DFT results

rock-salt PbSe (Fm-3m), interstitial Cl by r2SCAN+rVV10 → Bader charge on Cl for defect charge state q = -1 -0.68 e
ordered GeSe0.25S0.75 (P-1), Cl in an interstitial position, an ordered alloy by r2SCAN+rVV10 → Bader charge on Cl for defect charge state q = +1 -0.58 e, Bader charge on Cl for defect charge state q = -1 -0.61 e